ReTi15S32 in #8 by r2SCAN meta-GGA => net spin moment 0.0 μ_B/atom
Al5Sb3Te3 in Cm, (110) surface by r²SCAN+rVV10 (remark: may be polar) => surface energy 0.7 J/m²
AlFe3Si2 in #164 by r2SCAN meta-GGA => average vacancy-set energy 1.23 eV
(0001) lithium borocarbide surface in #187 by r2SCAN meta-GGA => surface energy 1.2 J/m²
Os7Mn2 in #164 by r2SCAN meta-GGA => G 150 GPa, Young modulus 388 GPa
SnCo7Si16 in #225 by r2SCAN meta-GGA => V/N 13 Å3/atom
bismuth copper oxytelluride in #129 by HSE06 with spin-orbit coupling => theoretical bandgap 0.3 eV; vs experiment: band gap = 0.4 eV (approximate value)
PtIr5 in #123 by r2SCAN meta-GGA => theoretical bandgap 0.0 eV